Simulation summary

Crystal, Symmetry, Case, Method, Remark, "Activation energy of H's diffusion with 2% of its sites empty, in dynamics under a universal potential [eV]"
Ba2H5Na, Cccm, "element: H, temperature: 600, vacancies: 2", "PET-MAD, by classical dynamics", the mean slope of a curved Arrhenius plot, 0.29